{"compound": "(101)-oriented monoclinic Ba2W2N5 surface", "space_group": "P21/c, #14", "method": "DFT-r2SCAN", "surface formation energy [J m⁻²]": 0.72}
{"compound": "Hf6Zr3N", "space_group": "P63/mcm", "system": "(0001) surface", "method": "DFT-r2SCAN", "surface formation energy [J m⁻²]": 1.90}
{"compound": "(210)-oriented cubic IrSbTe surface", "space_group": "P213, #198", "method": "DFT-r2SCAN", "surface formation energy [J m⁻²]": 1.32}
{"compound": "(11-22)-oriented trigonal Sr2CaO3 surface", "space_group": "P-3m1, #164", "method": "DFT-r2SCAN", "surface formation energy [J m⁻²]": 1.27}
{"compound": "(331)-oriented half-Heusler TiNiSb surface", "method": "DFT-r2SCAN", "surface formation energy [J m⁻²]": 1.23}
{"compound": "(130)-oriented orthorhombic Hf3AlN surface", "space_group": "Cmcm, #63", "method": "DFT-r2SCAN", "surface formation energy [J m⁻²]": 1.95}
{"compound": "(11-23)-oriented rhombohedral MnFe3Si4 surface", "space_group": "R3, #146", "method": "DFT-r2SCAN", "surface formation energy [J m⁻²]": 1.97}
{"compound": "Sc2Ni3P4", "space_group": "Cmce", "system": "(001) surface, no spin", "method": "DFT-r2SCAN", "surface formation energy [J m⁻²]": 0.93}
{"compound": "Cu2MgGeTe4", "space_group": "I-42m", "system": "(001) surface", "method": "DFT-r2SCAN", "surface formation energy [J m⁻²]": 0.32}
{"compound": "(001)-oriented orthorhombic LiSr3Pd surface", "space_group": "Pnma, #62", "method": "DFT-r2SCAN", "surface formation energy [J m⁻²]": 0.36}
{"compound": "(100)-oriented tetragonal Ba8ZrTi7O24 surface", "space_group": "I4mm, #107", "method": "r2SCAN+rVV10", "surface formation energy [J m⁻²]": 1.34}
{"compound": "(010)-oriented orthorhombic Sc2GaTe surface", "space_group": "Cmcm, #63", "method": "DFT-r2SCAN", "surface formation energy [J m⁻²]": 0.18}